Computed values

monoclinic In$_5$Au$_4$Ca (space group C2/m)
functional: r2SCAN meta-GGA
plasma frequency: 5.31 eV
rms Fermi velocity: 8.42 ×10⁵ m/s
resistivity times mean free path: 16.0 ×10⁻¹⁶ Ω m²
lowest plasma frequency: 4.84 eV
highest plasma frequency: 5.67 eV
resistivity times mean free path along best axis: 14.7 ×10⁻¹⁶ Ω m²

tetragonal GaIn$_2$Mg (space group P4/mmm)
functional: r2SCAN meta-GGA
remark: metallic, and in good metals electrons carry most of the heat
bulk over shear modulus: 3.89
longitudinal sound speed: 3.29 km/s
transverse sound speed: 1.44 km/s
mean sound speed: 1.63 km/s
Debye temperature: 172 K
minimum lattice thermal conductivity: 0.43 W/(m K)